DFT results

Calculations on Ge$_{4}$As$_{3}$PSe$_{4}$ [P1] with HSE06+D3(BJ) yield an alloy formation enthalpy from the C2/m parent compounds GeAsSe and GePSe of 3.285 meV per atom.